Li3CrPu3S8 (space group R-3m) | r²SCAN | largest spin moment within a sphere 4.61 μB
Sr3Fe2MoO9 (space group P-3m1) | r2SCAN+U | largest spin moment within a sphere 3.85 μB
Na3US4 (space group Cmmm) | r²SCAN | largest spin moment within a sphere 1.18 μB
Cu3NiO(PO4)2 (space group P21/c) | r2SCAN+U | largest spin moment within a sphere 1.73 μB | mean spin splitting in the top 1 eV of filled states 0.013 eV | mean spin splitting in the bottom 1 eV of empty states 0.002 eV | best other order less best altermagnet 0.6 meV per magnetic atom
CoMnO4 (space group C2/c) | r2SCAN+U | largest spin moment within a sphere 2.64 μB | best other order less best altermagnet -4.4 meV per magnetic atom
TiTaPd6 (space group P4/mmm) | r²SCAN | largest spin moment within a sphere 0.76 μB
Fr2NbBr4Cl2 (space group I4/mmm) | r2SCAN+rVV10 | largest spin moment within a sphere 0.62 μB
Li4Pa3NpSe8 (space group R-3m) | r²SCAN | largest spin moment within a sphere 3.74 μB
Sr2NpZrO6 (space group C2/m) | r2SCAN+U | largest spin moment within a sphere 2.59 μB
Y4MgIn2 (space group R-3m) | r²SCAN | largest spin moment within a sphere 0.24 μB
CuC10N4H4S4Cl2 (space group P-1) | r2SCAN+rVV10 | largest spin moment within a sphere 0.60 μB
NiTi2O5 (space group Cmcm) | r2SCAN+U | largest spin moment within a sphere 1.68 μB